According to r2SCAN meta-GGA, the (110) surface of AlZn2AgTe4 in Pmn21 has an ionization energy of 5.52 eV. According to r2SCAN+rVV10, the (10-10) surface of Cd3Si2Se6 in P-31c has an ionization energy of 5.57 eV. At the r2SCAN+rVV10 level, the (10-11) surface of Hf2CN4 in P-3m1 shows an ionization energy of 5.75 eV. At the r2SCAN+rVV10 level, the (103) surface of PtBa2H4 in I4/mmm shows an ionization energy of 4.37 eV.